Calculated properties

NH<sub>3</sub> on Cp-precovered Ir(111) (1.9 Cp/nm²), 1.61 nm² cell by rev-vdW-DF2 (remark: the layer has a lower arrangement that the search missed) → nearest surface Ir distance from adsorbate N 2.15 Å, d_N–H of the adsorbed species 1.02 Å